Calculated properties

## gas-phase reaction WOCl₄ + PH₃ → WO(PH₂)Cl₃ + HCl
ωB97X-D3(BJ) results
activation entropy at 298 K and 1 bar (from separated reactants, singlet path): -151.9 J/(mol K)
zero-point contribution to the activation enthalpy (from separated reactants, singlet path): -0.9 kJ/mol

## amorphous Ga-Zn oxide (Ga:Zn = 1:1), O atom (bonded to 1 Ga and 3 Zn; 2.87 Å from the defect) at an O vacancy holding one H (charge +1; as H on metal; the missing O was bonded to 2 Ga and 1 Zn; nearest metals Ga at 1.8 Å, Zn at 2.1 Å, Ga at 2.8 Å, Zn at 2.9 Å and Ga at 3.2 Å)
r2SCAN results
remark: not checked against measurements; a learned potential made the glass; without the cell's charged background, about 0.2 eV higher per unit of positive charge; with the core hole its sign may differ
initial-state O 1s binding-energy shift (relative to its element's mean in the defect-free film): -0.29 eV
initial-state O 1s binding-energy shift (relative to the same atom without the defect): -0.01 eV

## otherwise H-terminated Ge(111), reaction F* + H* → HF(g) (recombinative desorption) at two neighbouring top atoms (Ge-F and Ge-H), 1.25 nm² surface cell
transition-state theory on rev-vdW-DF2//r2SCAN+rVV10 results
remark: r2SCAN+rVV10 missed its lab check on barriers; the products lie above the transition state
log10 of the rate constant of crossing the barrier in s⁻¹ (300 °C): -0.1
log10 of the rate constant of crossing the barrier in s⁻¹ (400 °C): 1.9
log10 of the rate constant of crossing the barrier in s⁻¹ (500 °C): 3.3

## NbSi₂ in P6₂22, freestanding (10-11) thin film (t = 0.78 nm), 20-layer slab, Si-terminated on both sides, outermost Si–Si interlayer spacing 0.67 Å before relaxation, transport along [1-210] at 300 K, projected onto atomic spheres
r2SCAN results
remark: partly reconstructed from the ideal cut
share of the ballistic conductance (layer 7 from the top, Nb): 12.4 %
share of the ballistic conductance (layer 8 from the top, Si): 0.8 %
share of the ballistic conductance (layer 9 from the top, Si): 0.8 %
share of the ballistic conductance (layer 10 from the top, Si): 0.8 %
share of the ballistic conductance (layer 11 from the top, Si): 0.9 %
share of the ballistic conductance (layer 12 from the top, Si): 1.0 %

## gaseous VCl3(NHtBu)⁻, triplet, anion of: (tert-butylamido)trichlorovanadium
ωB97X-D3(BJ) results
largest Cl-V-N angle: 114 degrees

## unsupported ultrathin film of rutile-phase GeO₂ (P42/mnm) consisting of 6 cation planes parallel to (110), 2×1 supercell, non-passivated, 2 Y_Ge and 1 V_O in each 36 Å² cell, dopants placed in the interior (middle) layers
r2SCAN on r2SCAN+rVV10 geometries results
remark: not checked against measurements
solution energy (taking up bixbyite Y2O3 and giving off rutile GeO2): 1.251 eV per Y
magnitude of the change on doping in the vacuum-level step: 0.45 eV

## hydroxylated monoclinic HfO₂(-111) with 2.3×10¹⁴ cm⁻² terminal and 2.3×10¹⁴ cm⁻² bridging OH groups, reaction O-H* + Sb(NMe2)3 → O-Sb(NMe2)2* + HNMe2 (first ligand exchange), 1.31 nm² surface cell
transition-state theory on r2SCAN+rVV10 results
remark: this method missed its lab check on barriers; the barrier may be largely the molecule's release from another site
log10 of the rate constant of crossing the barrier in s⁻¹ (from the adsorbed state, 100 °C): 9.2
log10 of the rate constant of crossing the barrier in s⁻¹ (from the adsorbed state, 200 °C): 9.9
log10 of the rate constant of crossing the barrier in s⁻¹ (from the adsorbed state, 300 °C): 10.4
log10 of the rate constant of crossing the barrier in s⁻¹ (from the adsorbed state, 400 °C): 10.8

## low-density a-InGaZnO₄ (ρ = 5.24 g/cm³), O atom (bonded to 1 In, 1 Ga and 1 Zn; 3.32 Å from the defect) at an O vacancy with one H 2.5 Å away (charge -1; as H on metal; the missing O was bonded to 2 In and 2 Zn; the metals nearest to the vacant site are In at 1.7 Å, Zn at 1.8 Å, In at 2.1 Å, Zn at 2.3 Å and Ga at 3.4 Å)
r2SCAN results
remark: such values missed their lab check; a learned potential made the glass; it may ionize in a larger cell; metals trap two of the electrons, and in HSE06 such forms are almost never as stable as charge +1
quadrupole coupling C_Q of ¹⁷O: -4.86 MHz
field-gradient asymmetry η: 0.53

## amorphous In-Zn oxide (In:Zn = 1:2), O atom (bonded to 3 In and 1 Zn; 3.86 Å from the defect) at interstitial H (charge -1; as H on metal; nearest metals Zn at 1.9 Å, In at 1.9 Å, Zn at 1.9 Å, Zn at 3.2 Å and Zn at 3.2 Å)
LAK on r2SCAN geometries results
remark: such values missed their lab check; a learned potential made the glass; usually not the lowest form at this charge; includes a lasting rearrangement of the glass
quadrupole coupling C_Q of ¹⁷O: 1.29 MHz

## gaseous AsH2(hmds), name: (bis(trimethylsilyl)amino)arsine
G0W0@ωB97X-D3(BJ)//ωB97X-D3(BJ) results
binding energy of occupied level 1 (counted from the highest, with levels of like energy grouped): 9.0 eV
binding energy of occupied level 2 (counted from the highest, with levels of like energy grouped): 9.5 eV
binding energy of occupied level 3 (counted from the highest, with levels of like energy grouped): 10.7 eV
binding energy of occupied level 4 (counted from the highest, with levels of like energy grouped): 11.4 eV
binding energy of occupied level 5 (counted from the highest, with levels of like energy grouped): 12.0 eV
binding energy of occupied level 6 (counted from the highest, with levels of like energy grouped): 12.7 eV

## wurtzite AlN in P6₃mc, Mg_{Al}-V_{N}, charge state -1, total spin 1/2, point group approx. Cs
HSE06 results
net spin on all the Al atoms: 0.66 electrons
net spin on all the Mg atoms: 0.06 electrons
net spin on all the N atoms: 0.28 electrons

## amorphous mixed oxide of indium, gallium and zinc in the atomic proportions 1:2:1, Zn atom (bonded to 4 O at 1.92 to 2.09 Å), defect-free quenched configuration #7
r2SCAN with semicore states results
remark: such values missed their lab check; a learned potential made the glass
quadrupole coupling C_Q of ⁶⁷Zn: -23.5 MHz

## gaseous Nb(O)H(OiPr)2, name: hydridodiisopropoxooxoniobium
PBE0-D3(BJ)//ωB97X-D3(BJ) results
remark: not checked against measurements
vertical ionization energy: 9.83 eV
adiabatic ionization energy (the cation is rearranged): 6.94 eV
adiabatic electron affinity: 0.49 eV
anion vertical detachment energy: 1.30 eV

## α-cristobalite SiO2(101) with 4.9 single silanols per nm², band of the antisymmetric Si-O stretch of O bonded to two Si (one mode per cell) at the reacting site after the step O-SiMe3* + SiCl4 → O-SiCl3* + SiMe3Cl (earlier: SiMe3(NMe2) binds at O-H and loses NMe2 as HNMe2), 1.6 nm² cell
PBEsol results
remark: such values missed their lab check in r2SCAN+rVV10; the product may have lower forms
harmonic wavenumber: 1122 cm-1

## reaction Co(acac)2(g) + 5/3 (CH3)2NNH2(g) → Co(s) + 5/3 CH3NCH2(g) + 5/3 HCN(g) + 4 CO(g) + 13/3 CH4(g), acac: acetylacetonate
r2SCAN+rVV10//rev-vdW-DF2 results
remark: this method missed its lab check, putting depositions too far uphill
electronic reaction energy: 5.45 eV
reaction free energy with each gas at 1 bar (200 °C): -2.07 eV
reaction free energy with each gas at 1 bar (300 °C): -3.46 eV
reaction free energy with each gas at 1 bar (400 °C): -4.83 eV

## bare NiSi(010), in the setting Pnma, whose b is the shortest axis, Ti atom (in I2Ti; bonded to 2 I, and to 3 Si and 3 Ni of the surface) of reacted TiI4 (split into I2Ti (on Ni and Si), I (on Si) and I (on Ni)), coverage 0.89 per nm²
PBEsol ΔSCF on r2SCAN+rVV10 geometries results
remark: its lab check passed, but had no case like this; the thin slab distorts; the surface is metastable, as it has a lower form; its calibration, in a metal, may not carry over; other products may be lower; less sure for a transition metal in a compound
core-level Ti 2p3/2 binding energy (from the Fermi level, calibrated to one measured line): 454.15 eV

## perovskite-structured BaZrO₃ with 1 vacancy on the Zr sublattice and 2 on the O sublattice per 8 f.u., lowest-energy configuration found, zero stress, space group Pm
HSE06 on r2SCAN+rVV10 geometries results
remark: not checked against measurements
calculated band gap: 4.13 eV

## (Pb + Ta)-doped rutile TiO₂ (16-f.u. cell, Ti sites substituted with 1 Pb and 2 Ta), lowest-energy configuration found, relaxed to zero stress, space group P1, parent rutile axes with a ≤ b
PBEsol results
remark: not checked against measurements; the rutile cell can't hold a distortion that may lower it
lattice constant a: 4.665 Å
lattice constant b: 4.668 Å
lattice constant c: 3.011 Å
volume per formula unit: 32.78 Å³
largest deviation of a cell angle from 90°: 1.2 degrees

## bare Ir(111), band of the symmetric Ir-C stretch of CH bonded to two C and Ir (one mode per cell) at the reacting site after the step RuCp2 → Ru(C5H5)* + C5H5*, 1.0 nm² cell
rev-vdW-DF2 results
remark: the product may have lower forms
mean length of the stretching bonds: 2.201 Å

## amorphous In-Zn oxide (In:Zn = 5:1), O atom (neighbours In at 2.07 Å (which has 5 O), In at 2.07 Å (6 O), In at 2.26 Å (6 O), In at 2.48 Å (6 O); 2.74 Å from the defect) at an O vacancy (charge +2; the missing O was bonded to 1 In and 2 Zn; nearest metals In at 2.2 Å, Zn at 2.3 Å, Zn at 2.5 Å, In at 3.2 Å and In at 3.7 Å)
r2SCAN ΔSCF results
remark: not checked against measurements; a learned potential made the glass; without the cell's charged background, about 0.2 eV higher per unit of positive charge
core-level O 1s binding-energy shift (relative to its element's mean in the defect-free film): 0.26 eV

## the reaction C2H2* → CHC* + H* on Co/Si-terminated CoSi2(110)
rev-vdW-DF2 results
C-H distance in the transition state (breaking bond): 1.60 Å
magnitude of the transition state's imaginary frequency (rigid slab): 1269 cm-1
net Bader charge on the adsorbate in the transition state: -1.60 e
zero-point correction to the forward barrier: -0.22 eV

## InAl3As4 in P-43m, Ba on In's site, an ordered alloy
DD-RSH-CAM results
remark: a charge may not be stable; this method missed its lab check
highest stable charge: 2 e

## an adlayer of Al(CH3) on Al-terminated NiAl(100), 1.0 nm² cell
RPBE//rev-vdW-DF2 results
remark: not checked against measurements
mean formation energy per adsorbate (9.0 per nm², against Al(s), CH4(g) and H2(g)): 0.43 eV
mean formation energy per adsorbate (10.0 per nm², against Al(s), CH4(g) and H2(g)): 0.71 eV

## HCOOH* → HCOO* + H*, Ru(0001), 3.1 Me-amd nm⁻² precoverage, 1.59 nm² cell, Me-amd: N,N'-dimethylacetamidinate
harmonic transition-state theory on RPBE//rev-vdW-DF2 results
remark: any barrier to entering the layer is left out
log10 of the reaction probability per collision from the gas (300 °C, if the layer doesn't block it): -12.8